- W2C (tungsten carbide) in P-31m, dissolved Ir, chemical potentials bounded by the elemental phases or spontaneous vacancy formation, competing compounds not considered: PBEsol on r²SCAN geometries (remark: not checked against measurements) equilibrium interstitial diffusion activation energy Q in the W-rich limit, measured from its lowest-energy site 4.96 eV, equilibrium interstitial diffusion activation energy Q in the C-rich limit, measured from its lowest-energy site 5.06 eV
- Ta in P42/mnm, dissolved Li: DFT (r2SCAN) (remark: this method missed its lab check) equilibrium E_a for interstitial diffusion, from the ground-state site 2.18 eV
- TiB2 (titanium boride) in P6/mmm, dissolved Fe, chemical potentials bounded by the elemental phases or spontaneous vacancy formation, competing compounds not considered: DFT (r2SCAN) (remark: not checked against measurements; may not be converged with the cell's size; this route is in doubt) equilibrium interstitial diffusion activation energy Q in the Ti-rich limit, measured from its lowest-energy site 4.73 eV, equilibrium interstitial diffusion activation energy Q in the B-rich limit, measured from its lowest-energy site 7.96 eV
- V2N (vanadium nitride) in P-31m, dissolved Pd, chemical potentials bounded by the elemental phases or spontaneous vacancy formation, competing compounds not considered: optB86b-vdW on r²SCAN geometries (remark: not checked against measurements) equilibrium interstitial diffusion activation energy Q in the V-rich limit, measured from its lowest-energy site 3.76 eV, equilibrium interstitial diffusion activation energy Q in the N-rich limit, measured from its lowest-energy site 5.41 eV
- Nb4N3 (niobium nitride) in I4/mmm, dissolved Pd, chemical potentials bounded by the elemental phases or spontaneous vacancy formation, competing compounds not considered: PBEsol on r²SCAN geometries (remark: not checked against measurements) equilibrium interstitial diffusion activation energy Q in the Nb-rich limit, measured from its lowest-energy site 4.41 eV, equilibrium interstitial diffusion activation energy Q in the N-rich limit, measured from its lowest-energy site 6.44 eV
- Mo3Si in Pm-3n, dissolved Al, rich limits set by the pure elements or spontaneous vacancies, ignoring other compounds: RPBE on r²SCAN geometries (remark: not checked against measurements; this route is in doubt) equilibrium interstitial diffusion activation energy Q in the Mo-rich limit, measured from its lowest-energy site 7.96 eV, equilibrium interstitial diffusion activation energy Q in the Si-rich limit, measured from its lowest-energy site 6.74 eV
- NbC in Fm-3m, dissolved Zn, rich limits set by the pure elements or spontaneous vacancies, ignoring other compounds: DFT (r2SCAN) (remark: not checked against measurements; this route is in doubt) equilibrium interstitial diffusion activation energy Q in the Nb-rich limit, measured from its lowest-energy site 6.59 eV, equilibrium interstitial diffusion activation energy Q in the C-rich limit, measured from its lowest-energy site 6.65 eV
- MoC (molybdenum carbide) in P-6m2, dissolved Ge, chemical potentials bounded by the elemental phases or spontaneous vacancy formation, competing compounds not considered: optB86b-vdW on r²SCAN geometries (remark: not checked against measurements) equilibrium interstitial diffusion activation energy Q in the Mo-rich limit, measured from its lowest-energy site 5.24 eV, equilibrium interstitial diffusion activation energy Q in the C-rich limit, measured from its lowest-energy site 4.79 eV
- IrSi (iridium silicide) in Pnma, dissolved Li, chemical potentials bounded by the elemental phases or spontaneous vacancy formation, competing compounds not considered: PBEsol on r²SCAN geometries (remark: not checked against measurements) equilibrium interstitial diffusion activation energy Q in the Ir-rich limit, measured from its lowest-energy site 1.42 eV, equilibrium interstitial diffusion activation energy Q in the Si-rich limit, measured from its lowest-energy site 2.87 eV
- NbN (niobium nitride) in P-6m2, dissolved Rh, chemical potentials bounded by the elemental phases or spontaneous vacancy formation, competing compounds not considered: optB86b-vdW on r²SCAN geometries (remark: not checked against measurements) equilibrium interstitial diffusion activation energy Q in the Nb-rich limit, measured from its lowest-energy site 8.31 eV, equilibrium interstitial diffusion activation energy Q in the N-rich limit, measured from its lowest-energy site 10.98 eV
- MoP (molybdenum phosphide) in P-6m2, dissolved Pt, chemical potentials bounded by the elemental phases or spontaneous vacancy formation, competing compounds not considered: DFT (r2SCAN) (remark: not checked against measurements) equilibrium interstitial diffusion activation energy Q in the Mo-rich limit, measured from its lowest-energy site 5.79 eV, equilibrium interstitial diffusion activation energy Q in the P-rich limit, measured from its lowest-energy site 6.77 eV
- Ta4N5 in I4/m, dissolved Ni, rich limits set by the pure elements or spontaneous vacancies, ignoring other compounds: DFT (r2SCAN) (remark: not checked against measurements) equilibrium interstitial diffusion activation energy Q in the Ta-rich limit, measured from its lowest-energy site 6.03 eV, equilibrium interstitial diffusion activation energy Q in the N-rich limit, measured from its lowest-energy site 5.96 eV
- MoN (molybdenum nitride) in Pnma, dissolved Re, chemical potentials bounded by the elemental phases or spontaneous vacancy formation, competing compounds not considered: RPBE on r²SCAN geometries (remark: not checked against measurements; the perfect host can distort, which makes this less sure; this route is in doubt) equilibrium interstitial diffusion activation energy Q in the Mo-rich limit, measured from its lowest-energy site 9.66 eV, equilibrium interstitial diffusion activation energy Q in the N-rich limit, measured from its lowest-energy site 10.10 eV
- TiSi2 (titanium silicide) in Cmcm, dissolved In, chemical potentials bounded by the elemental phases or spontaneous vacancy formation, competing compounds not considered: PBEsol on r²SCAN geometries (remark: not checked against measurements; a lower, disordered structure isn't counted; this route is in doubt) equilibrium interstitial diffusion activation energy Q in the Ti-rich limit, measured from its lowest-energy site 7.48 eV, equilibrium interstitial diffusion activation energy Q in the Si-rich limit, measured from its lowest-energy site 6.47 eV
- Ta2C (tantalum carbide) in P-3m1, dissolved Na, chemical potentials bounded by the elemental phases or spontaneous vacancy formation, competing compounds not considered: PBEsol on r²SCAN geometries (remark: not checked against measurements) equilibrium interstitial diffusion activation energy Q in the Ta-rich limit, measured from its lowest-energy site 5.36 eV, equilibrium interstitial diffusion activation energy Q in the C-rich limit, measured from its lowest-energy site 6.36 eV
- W in Pm-3n, dissolved Ni: optB86b-vdW on r²SCAN geometries (remark: the same calculation in r2SCAN missed its lab check) equilibrium E_a for interstitial diffusion, from the ground-state site 4.68 eV
- NiSi2 in Fm-3m, dissolved V, rich limits set by the pure elements or spontaneous vacancies, ignoring other compounds: PBEsol on r²SCAN geometries (remark: not checked against measurements; this route is in doubt) equilibrium interstitial diffusion activation energy Q in the Ni-rich limit, measured from its lowest-energy site 5.51 eV, equilibrium interstitial diffusion activation energy Q in the Si-rich limit, measured from its lowest-energy site 5.51 eV
- WSi2 in I4/mmm, dissolved Ir, rich limits set by the pure elements or spontaneous vacancies, ignoring other compounds: PBEsol on r²SCAN geometries (remark: not checked against measurements; may not be converged with the cell's size; this route is in doubt) equilibrium interstitial diffusion activation energy Q in the W-rich limit, measured from its lowest-energy site 6.83 eV, equilibrium interstitial diffusion activation energy Q in the Si-rich limit, measured from its lowest-energy site 8.17 eV
- RhSi (rhodium silicide) in Pnma, dissolved Ga, chemical potentials bounded by the elemental phases or spontaneous vacancy formation, competing compounds not considered: DFT (r2SCAN) (remark: not checked against measurements) equilibrium interstitial diffusion activation energy Q in the Rh-rich limit, measured from its lowest-energy site 3.98 eV, equilibrium interstitial diffusion activation energy Q in the Si-rich limit, measured from its lowest-energy site 2.29 eV
- TaSi2 (tantalum silicide) in P6_222, dissolved Rh, chemical potentials bounded by the elemental phases or spontaneous vacancy formation, competing compounds not considered: optB86b-vdW on r²SCAN geometries (remark: not checked against measurements) equilibrium interstitial diffusion activation energy Q in the Ta-rich limit, measured from its lowest-energy site 4.06 eV, equilibrium interstitial diffusion activation energy Q in the Si-rich limit, measured from its lowest-energy site 4.42 eV
- Ta2N (tantalum nitride) in P-31m, dissolved Pt, chemical potentials bounded by the elemental phases or spontaneous vacancy formation, competing compounds not considered: RPBE on r²SCAN geometries (remark: not checked against measurements) equilibrium interstitial diffusion activation energy Q in the Ta-rich limit, measured from its lowest-energy site 4.95 eV, equilibrium interstitial diffusion activation energy Q in the N-rich limit, measured from its lowest-energy site 6.13 eV
- TaN (tantalum nitride) in P-62m, dissolved Co, chemical potentials bounded by the elemental phases or spontaneous vacancy formation, competing compounds not considered: PBEsol on r²SCAN geometries (remark: not checked against measurements; may not be converged with the cell's size; this route is in doubt) equilibrium interstitial diffusion activation energy Q in the Ta-rich limit, measured from its lowest-energy site 3.86 eV, equilibrium interstitial diffusion activation energy Q in the N-rich limit, measured from its lowest-energy site 6.55 eV
- Nb in Im-3m, dissolved Zn: PBEsol on r²SCAN geometries (remark: the same calculation in r2SCAN missed its lab check) equilibrium E_a for interstitial diffusion, from the ground-state site 3.29 eV
- ZrSi2 (zirconium silicide) in Cmcm, dissolved Re, chemical potentials bounded by the elemental phases or spontaneous vacancy formation, competing compounds not considered: optB86b-vdW on r²SCAN geometries (remark: not checked against measurements) equilibrium interstitial diffusion activation energy Q in the Zr-rich limit, measured from its lowest-energy site 3.59 eV, equilibrium interstitial diffusion activation energy Q in the Si-rich limit, measured from its lowest-energy site 3.59 eV